## La2Y3SbO8I2 [I4mm]
GGA-PBEsol results
ΔE_mix vs. P4/mmm LaY₂O₄I and P4/mmm LaSb₂O₄I: -26.65 meV/atom
harmonic average of the effective mass of holes over crystal directions: 2.341 m_e